Crystal	Case	Method	Remark	Binding energy of the Ru 3d5/2 photoemission line (zero at the Fermi level, calibrated using one measured line) [eV]	ΔBE(Ru 3d5/2) vs. the substrate peak [eV]
O(2×2)/Ru(0001) surface with hcp-site O at 1/4 ML coverage	surface Ru atom (bonded to 9 Ru, and to O of the adsorbate; 1.2 Å below the adsorbate-free surface's top heavy atom) beside intact adsorbed tBuOH, surface coverage 0.99 nm⁻²	PBEsol ΔSCF on r2SCAN+rVV10 geometries	its lab check passed, but had no case like this	279.74	-0.26